{"formula": "Si(001)-2×1 with all other surface sites capped by H", "case": "band of the Ge-Si stretch of SiH2 bonded to Cl and Ge (one mode per cell) at the reacting site after the step SiH2Cl2(g) → SiH2Cl* + Cl* (at neighbouring atoms of two dimers in one row (bare Ge and bare Ge)), 2.4 nm² supercell", "xc": "rev-vdW-DF2", "remark": "not checked against measurements; the product may have lower forms", "IR band intensity per simulation cell (electric field along the surface normal) [km/mol]": 0.0}
{"formula": "α-cristobalite SiO2(101) with 4.9 single silanols per nm²", "case": "band of the torsion of OH bonded to Si (mixed with the Si-O stretch of OH bonded to Hf and Si; one mode per cell) at the reacting site before the step Hf-O-H* + SiH3(NiPr2) → Hf-O-SiH3* + HNiPr2 (earlier: HfCl4 binds at O-H and loses Cl as HCl, then H2O replaces the grafted group's Cl with OH, releasing HCl (three times)), 1.6 nm² cell", "xc": "r2SCAN+rVV10", "remark": "not checked against measurements", "IR band intensity per simulation cell (electric field along the surface normal) [km/mol]": 3.0}